Task: estimate the LDA (VWN) result for Ag₂Cu₃PdSn₂ [Pm] (+4.5% [010]/[001] shear strain).
Answer: density of states within about 0.2 eV of the Fermi level 0.302 states/eV per atom

Task: estimate the PBEsol result for CdP₂Sn [R3m] (uniaxial strain ε = -1.6% along [11̄00]).
Answer: density of states within about 0.2 eV of the Fermi level 0.134 states/eV per atom, energy relative to the unstrained cell 1.012 meV/atom and uniaxial stress, positive in tension -0.750 GPa

Q: What does r²SCAN give for NbO₂SeSr [P4/mmm]?
A: The density of states within about 0.2 eV of the Fermi level is 0.299 states/eV per atom.

Q: What does r2SCAN+rVV10 give for AgGaS₂ [P6̄m2]?
A: The density of states within about 0.2 eV of the Fermi level is 0.344 states/eV per atom.

Q: What does WC give for GePd₂ [P6₃/mmc]?
A: The density of states within about 0.2 eV of the Fermi level is 0.517 states/eV per atom.

Task: estimate the PBE result for C15 Al₂Sc.
Answer: density of states within about 0.2 eV of the Fermi level 0.608 states/eV per atom, shear modulus (Hill average) 69.10 GPa, Young's modulus (Hill average) 164.4 GPa, elastic constant C11 189.0 GPa, elastic constant C12 37.88 GPa and elastic constant C44 65.09 GPa

Q: What does LDA give for epsilon-Cu₃Sn [Pmmn] (-1.2% (001) biaxial strain)?
A: The density of states within about 0.2 eV of the Fermi level is 0.253 states/eV per atom, the energy relative to the unstrained cell is 2.283 meV/atom and the mean in-plane stress, positive in tension is -2.225 GPa.

Task: estimate the PBE result for Ni₃Ta [Pmmn] (uniaxial strain ε = +1% along [001]).
Answer: density of states within about 0.2 eV of the Fermi level 0.627 states/eV per atom, energy relative to the unstrained cell 0.895 meV/atom and uniaxial stress, positive in tension 2.467 GPa

Q: What does PBE give for AsSb₃ [Cm] (-1% (100) biaxial strain)?
A: The density of states within about 0.2 eV of the Fermi level is 0.117 states/eV per atom.

Task: estimate the PBE result for MoN₂V [P6̄m2] (+2% (0001) biaxial strain).
Answer: density of states within about 0.2 eV of the Fermi level 0.598 states/eV per atom, energy relative to the unstrained cell 14.33 meV/atom and mean in-plane stress, positive in tension 12.08 GPa

Task: estimate the r2SCAN+rVV10 result for Co₃FeMnNi₃ [P4̄m2].
Answer: density of states within about 0.2 eV of the Fermi level 0.734 states/eV per atom, spin polarisation near the Fermi level -60.57 % and largest spin moment on one atom 3.437 μB

Q: What does r²SCAN give for Ca₂N [R3̄m]?
A: The density of states within about 0.2 eV of the Fermi level is 0.263 states/eV per atom and the mean Fermi velocity is 5.193 10⁵ m/s.